DFT results

[rev-vdW-DF2] HCOOH/Rh(211) with 1.7 acac nm⁻² preadsorbed, 1.78 nm² cell, acac: acetylacetonate (remark: this method missed its lab check on clean surfaces): adsorption energy (negative if bound) = -0.94 eV
[rev-vdW-DF2] SiH₂Cl₂ adsorbed on the clean Au(111) surface, coverage 0.86 per nm², intact (remark: the same calculation in r2SCAN+rVV10 missed its lab check; the real surface's reconstruction is left out): adsorption energy (negative if bound) = -0.39 eV
[rev-vdW-DF2] POF₃/Pt(111) adsorption system (remark: this method missed its lab check): adsorption energy (negative if bound) = -0.30 eV, formation energy (against H2O(g), PH3(g), HF(g) and H2(g)) = -2.04 eV
[optB88-vdW//rev-vdW-DF2] H₂ adsorbed on Si-terminated tetragonal WSi₂(112) precovered with 4.8 CH per nm², 1.24 nm² cell (remark: the same calculation in rev-vdW-DF2 missed its lab check on clean surfaces; the surface itself rearranges): adsorption energy (negative if bound) = -0.10 eV, change in adsorption energy from the clean surface (positive if weaker) = -0.02 eV
[RPBE//rev-vdW-DF2] CH3 adsorbed on Al/Co-terminated CoAl(110) precovered with 7.7 Al(CH3) per nm², 0.91 nm² cell (remark: the same calculation in rev-vdW-DF2 missed its lab check on clean surfaces): adsorption energy (negative if bound) = 0.11 eV, change in adsorption energy from the clean surface (positive if weaker) = 1.80 eV
[optB88-vdW//rev-vdW-DF2] AlCl₃* on Al-terminated θ-CuAl₂(001) with 2.2 acac/nm², 1.83 nm² cell, acac: acetylacetonate (remark: the same calculation in rev-vdW-DF2 missed its lab check on clean surfaces; the surface itself rearranges; the layer rearranges into a lower form than its reference): adsorption energy (negative if bound) = -1.98 eV
[optB88-vdW//rev-vdW-DF2] SiH3Cl adsorbed on Si-terminated IrSi(011) (axes b < a < c) precovered with 2.5 CH2CHCH2 per nm², 1.57 nm² cell (remark: the same calculation in rev-vdW-DF2 missed its lab check on clean surfaces): adsorption energy (negative if bound) = -0.41 eV
[vdW-DF2] SiF₄ adsorbed on the clean Cu(100) surface, coverage 0.99 per nm², intact (remark: the same calculation in r2SCAN+rVV10 missed its lab check): adsorption energy (negative if bound) = -0.21 eV
[HSE06-D3//r2SCAN+rVV10] MeOH adsorbed on bare α-Al2O3(1-102), coverage 0.82 per nm², intact: adsorption energy (negative if bound) = -1.73 eV
[optB88-vdW//rev-vdW-DF2] Co(CO)3(NO) adsorbed on Si-terminated CoSi2(111) precovered with 5.4 CH3 per nm², 1.12 nm² cell (remark: the same calculation in rev-vdW-DF2 missed its lab check on clean surfaces; the surface itself rearranges): adsorption energy (negative if bound) = -1.13 eV
[r2SCAN+rVV10//rev-vdW-DF2] MoCl5 adsorbed on Mo(321) precovered with 7.2 CO per nm², 1.11 nm² cell (remark: the same calculation in rev-vdW-DF2 missed its lab check on clean surfaces; the layer rearranges into a higher form than its reference, and a lower one may exist; it may split as it lands): adsorption energy (negative if bound) = -4.55 eV
[optB88-vdW//rev-vdW-DF2] SiH₃N(CH₃)₂ on Si-terminated NiSi₂(111) with 5.2 preadsorbed CH₂CHCH₂ per nm², 1.15 nm² cell (remark: the same calculation in rev-vdW-DF2 missed its lab check on clean surfaces; the surface itself rearranges; the layer has a lower arrangement that the search missed; the search may have missed a lower arrangement of the layer): adsorption energy (negative if bound) = -0.69 eV